triclinic InGaAl₅As₇ (P1), neutral arsenic vacancy (site 3 of 7), 28-atom supercell, elemental reference states by MACE-MPA-0 (machine-learned potential) → formation energy 2.27 eV
beta-Ga2O3 (C2/m), (100) surface, 11.8 Å film by LDA → calculated smallest direct gap 2.394 eV; vs experiment: bulk Ga2O3 (β, C2/m): smallest direct gap = 4.9 eV (ARPES)
Al3PAs2 (Cc) by PBEsol → shortest distance between two atoms 2.376 Å
CuAu-ordered In₀.₅Ga₀.₅Sb by r²SCAN → density 5.552 g/cm³, mean distance to the nearest neighbour 2.719 Å, mean distance from In to its 4 nearest neighbours 2.815 Å, mean distance from Ga to its 4 nearest neighbours 2.688 Å
InGaSSe (P3m1), Sb substituting for S (next to 3 Ga), 25% Sb by HSE06 (remark: doubtful: a missing or small moment may come from starting with too little spin, or none) → calculated gap between filled and empty levels 0.000 eV, net spin moment of the cell 0.000 μB, largest spin moment on one atom 0.000 μB
B27 titanium monosilicide, substitutional tantalum on the titanium site, dopant: Ta, 6.25% by PBE (remark: doubtful: the average over energy may be far from the value at the Fermi level itself, and can even change the other way) → density of states within about 0.4 eV of the Fermi level 0.417 states/eV per atom
titanium dioxide-II by PBEsol → formation energy -3.14 eV per atom; vs experiment: TiO2 (phase not stated): formation enthalpy = -944 kJ/mol (298 K)
lautite (CuAsS) (Pnma), (001) surface, 5.4 Å film by r²SCAN → work function 4.81 eV
monoclinic Zn₇Hg₂S₃Te₆ (Cm) by r²SCAN → volume 26.8 Å³ per atom
hexagonal NbWSe₂Te₂ (P-6m2), substitutional tantalum on the tungsten site, sublattice concentration 1/4 by LDA (remark: doubtful) → density of states within about 0.4 eV of the Fermi level 0.533 states/eV per atom
monoclinic Mg₅HgSTe₂Se₃ (Cm) by PBE (remark: doubtful: it includes the strain energy of another functional's geometry) → formation energy -0.97 eV per atom
(100) marcasite-type osmium diantimonide surface, 11.9-Å-thick slab by PBEsol → surface energy 2.08 J/m²
(11-20) A-type lanthanum oxide surface, 7.8-Å-thick slab by PBEsol → ionization energy 4.00 eV
orthorhombic LiZrNbCu (Pmm2), neutral zirconium-on-lithium antisite (next to 2 Cu, 2 Li, 6 Nb and 1 Zr), 32-atom supercell, elemental reference states by r²SCAN (remark: doubtful: it includes the strain energy of another functional's geometry) → formation energy 0.22 eV
monoclinic MgSn₃O₄ (Cm) by SevenNet-l3i5+D3(BJ) (machine-learned potential) (remark: doubtful: it relaxed to a cell whose proportions differ from the given one's by over 8%) → volume 15.5 Å³ per atom
(010) orthorhombic ordered Mg₀.₅Zn₀.₅O surface (Pmmn), 4.2-Å-thick slab by rigid-ion Morse (force field) → surface energy 1.04 J/m²
RuCoAl2 (Fm-3m), (110) surface, 8.2 Å film by PBEsol → mean distance to the nearest neighbour 2.485 Å, distance between the film's outermost nuclei 6.231 Å, shortest distance between two atoms 2.450 Å
cubic Mo₆PtAl (Pm-3), neutral aluminum-on-platinum antisite, 32-site supercell by PBEsol → mean outward shift of the defect site's first shell of neighbours -0.007 Å, largest shift of a host atom 0.007 Å
monoclinic Ta₂O₅ (tantalum pentoxide) (C2/m) by HSE06@PBE → calculated widest gap near the Fermi level 4.960 eV, calculated gap between filled and empty levels 4.960 eV; vs experiment: Ta2O5 (phase not stated): band gap = 4.0 eV
monoclinic YGaAl₄N₆ (Cm), substitutional lead on the aluminum site (site 2 of 4), sublattice concentration 1/8 by PET-MAD-S 1.6 (machine-learned potential) → substitution energy 4.92 eV
orthorhombic SnO (tin monoxide) (Pmmn), at a (100) biaxial strain of -1.6% by AM05 (remark: doubtful) → density of states within about 0.4 eV of the Fermi level 0.045 states/eV per atom
trigonal In₃GaAs₂Sb₂ (P3m1) by PBE (remark: doubtful: the cell and its end members may not have kept one structure) → energy of mixing from Ga2AsSb and In2AsSb in the P3m1 structure -2.398 meV/atom
trigonal Cu₂Al₃ (P-3m1), neutral hydrogen in an interstitial position, supercell size: 30 atoms, chemical potential limit: Al-rich by PET-MAD-S 1.6 (machine-learned potential) → formation energy 0.94 eV
Cs2SnI6 (Fm-3m), (111) surface, 13.9 Å film by PBE → surface energy 0.04 J/m²
(100) t-hafnium oxide surface, 3.5-Å-thick slab by PBE+rVV10L (remark: doubtful: it includes the strain energy of another functional's geometry) → surface energy 1.10 J/m²
triclinic HfTiTa₄Nb₂C₈ (P-1) by RPBE → density of states within about 0.4 eV of the Fermi level 0.321 states/eV per atom
stishovite (silica), neutral silicon vacancy, biaxially strained by +1.5% in the (001) plane, cell of 24 atoms by PBEsol → mean outward shift of the defect site's first shell of neighbours 0.117 Å, largest shift of a host atom 0.148 Å
ScAl2N3 (Cmc21) by PBEsol → mean distance from Sc to its 4 nearest neighbours 2.110 Å
TiGeSi (C2/c), (001) surface, 8.6 Å film by PBEsol → work function 3.93 eV
trigonal GaAlBAs₃ (P3m1) by HSE06@PBE → calculated band gap 1.00 eV
Hf2ZrS6 (P-31m), sheet, 2 layers by SevenNet-0+D3(BJ) (machine-learned potential) → cleavage energy 0.44 J/m²
monoclinic Ni₃Au₂Ag₃Sn₄ (P2/m) by r²SCAN → calculated band gap 0.00 eV